{"compound": "Y₂GeI₂", "space_group": "R3̄m, rhombohedral", "method": "r²SCAN+D4", "exfoliation energy [meV/Å^2]": 9.8, "single-layer E_vac − E_VBM (E_vac − EF for a metal) [eV]": 4.73, "2D magnetization M2D of a freestanding layer [μB per nm²]": 0, "computed minimum vertical gap of the isolated monolayer minus its band gap [eV]": 0.39, "computed Eg(monolayer) − Eg(bulk) [eV]": 0.04}
{"compound": "La₂GeICl", "space_group": "R3m, rhombohedral", "method": "r²SCAN+D4", "exfoliation energy [meV/Å^2]": 9.5}
{"compound": "TiAs₂S₅", "space_group": "C2, monoclinic", "method": "r²SCAN+rVV10", "exfoliation energy [meV/Å^2]": 21.1}
{"compound": "AgP₃Se₆", "space_group": "R3, rhombohedral", "method": "optB86b-vdW", "exfoliation energy [meV/Å^2]": 20.7}
{"compound": "Zr₂Te₃Cl₄", "space_group": "Cm, monoclinic", "method": "r²SCAN+D4", "exfoliation energy [meV/Å^2]": 12.8}
{"compound": "YOBr", "space_group": "P4/nmm, tetragonal", "method": "optB86b-vdW", "exfoliation energy [meV/Å^2]": 19.7}
{"compound": "Rb₂O", "space_group": "R3̄m, rhombohedral", "method": "rev-vdW-DF2", "exfoliation energy [meV/Å^2]": 7.2}
{"compound": "SnPO3F", "space_group": "Cc", "method": "r²SCAN+rVV10", "exfoliation energy [meV/Å^2]": 20.4}
{"compound": "Cr₂CCl₂", "space_group": "P3̄m1, trigonal", "method": "r²SCAN+rVV10", "exfoliation energy [meV/Å^2]": 19.1}